Q: What does r²SCAN give for the (110) AsIn<sub>4</sub>Se<sub>3</sub> surface in No. 221?
A: The WF is 4.28 eV.

Q: What does r2SCAN+rVV10 give for As<sub>2</sub>Ge<sub>3</sub>HgSi<sub>4</sub> in No. 5?
A: The volume is 22.1 Å³ per atom.

Task: estimate the r2SCAN+rVV10 result for the (001) surface of Ta4GeTe in P4/nmm.
Answer: WF 3.86 eV

Task: estimate the r²SCAN result for Ag<sub>2</sub>SiTe<sub>3</sub> in No. 9.
Answer: volume 30.4 Å³ per atom

Task: estimate the r²SCAN result for the (111) Bi<sub>3</sub>O<sub>11</sub>Ti<sub>3</sub> surface in No. 201.
Answer: WF 5.88 eV

Task: estimate the r²SCAN result for O<sub>6</sub>RhSr<sub>2</sub>V in No. 87.
Answer: volume 11.6 Å³ per atom

Q: What does r²SCAN give for copper(I) telluride in No. 59?
A: The volume is 19.0 Å³ per atom.

Q: What does r²SCAN give for LaOSi in No. 164?
A: The heat of formation is -2.11 eV per atom.

Q: What does r²SCAN give for SrFe2O4 in Pnma?
A: The net spin moment is 0.00 μB/atom.

Q: What does r2SCAN+rVV10 give for HgO<sub>8</sub>SmW<sub>2</sub> in No. 14?
A: The volume is 15.7 Å³ per atom.

Q: What does r²SCAN give for As<sub>4</sub>NdTh<sub>2</sub> in No. 122 (remark: 4f moments left out)?
A: The net spin moment is 0.00 μB/atom.

Task: estimate the r2SCAN+rVV10 result for BiO<sub>16</sub>Sb<sub>7</sub>Zn<sub>4</sub> in No. 1.
Answer: heat of formation -1.44 eV per atom

Q: What does r²SCAN give for B<sub>2</sub>HfTaW in No. 127?
A: The net spin moment is 0.00 μB/atom.

Task: estimate the HSE06 result for Cr<sub>2</sub>O<sub>5</sub>Ti in No. 15.
Answer: theoretical electronic band gap 3.18 eV

Task: estimate the PBEsol, with the gap widened to HSE06's result for niobium iron antimonide in No. 216 (carriers: electrons).
Answer: ion-clamped dielectric constant (E<sub>g</sub> increased to the HSE06 value) 19.0 and ε<sub>static</sub> (E<sub>g</sub> widened to the HSE06 value) 37.4

Task: estimate the HSE06 result for AlC<sub>3</sub>NSi<sub>3</sub> in No. 25.
Answer: volume 10.3 Å³ per atom